[r²SCAN+rVV10] (0001) facet of LaF3, top La atom (originally bonded to 9 F) carrying 3 OH (the surface has 3 F fewer), simulation cell with a 1.33 nm² cross-section parallel to the surface: Bader charge on La = 2.36 e, total Bader charge of the ligands = -2.23 e, outward relaxation of the La atom = 0.02 Å, shortest La–surface bond length = 2.45 Å, number of bonds still linking the La atom to the surface = 6